Within DFT-LDA, intermetallic Zr₃AuZn₂ (space group P4/mmm) is found to have a density of states within about 0.2 eV of the Fermi energy of 0.700 states/eV per atom.

Ba₂Mg₂S₃Se (space group Pmm2) was studied in DD-r2SCANH, where its calculated electronic band gap equals 3.78 eV.

Within hybrid DFT (HSE06), Ba₄Pd₄SeTe₃ (space group Imm2) (+3% equibiaxial strain in (010), other strain components zero) is found to have a calculated electronic band gap of 0.48 eV.

Within DFT (r2SCAN), intermetallic Ag₃CuAl₄ (space group P4/mmm) (keeping the Ru₃CuAl₄ lattice) is found to have a density of states within about 0.2 eV of the Fermi energy of 0.272 states/eV per atom.

Within PET-OMAD-S (machine-learned potential), Na2ZnSiS2Se2 (space group Fmm2) (-1.2% biaxial strain in the (010) plane) is found to have a volume of 23.6 Å3/atom.

intermetallic TiCuAl₅ (space group P4/mmm) was studied in DFT (r2SCAN), where its basal-plane resistivity due to electron-phonon scattering at 300 K equals 19.11 μΩ·cm, its c-axis resistivity due to electron-phonon scattering at 300 K equals 29.84 μΩ·cm, its electron-phonon interaction constant lambda equals 0.533 and its electron mean free path at 300 K equals 5.129 nm.

Within DFT-LDA, the cesium potassium mercury oxide CsKHgO₂ (space group I4mm) (keeping the CsRbHgO₂ lattice) is found to have a calculated lowest direct bandgap of 1.913 eV.

Within DFT (r2SCAN), I₆InRb₂Sb (space group R3) (P = 1 GPa) is found to have a lattice constant a of 8.698 Å, a unit-cell parameter c of 20.13 Å, a D_calc of 4.416 g/cm^3, an average distance from each atom to its closest neighbor of 3.160 Å and an average nearest-neighbor distance at the 6-coordinate Sb site of 3.012 Å.

the tin magnesium selenide SnMgSe₂ (space group P6₃mc) (+1.6% [11̄00] uniaxial strain) was studied in r2SCAN+rVV10, where its energy relative to the unstrained structure equals 0.722 meV per atom and its uniaxial normal stress (compression negative) equals 0.517 GPa.

Within HSE03, intermetallic Ti₂AgNiAl₂ (space group P6̄m2) is found to have a density of states within about 0.2 eV of the Fermi energy of 0.702 states/eV per atom.

Within DFT-LDA, Hf2SnGeO8 (space group Cmmm) is found to have an electron effective mass of 0.33 m_e.

the calcium zirconium selenide Ca₆ZrSe₈ (space group Fm3̄m) ((001)-plane biaxial strain: -1.5%) was studied in PET-MAD-S 1.6 (machine-learned potential) (remark: without LO-TO splitting), where its maximum zone-center phonon frequency (no LO-TO splitting) equals 276 cm-1.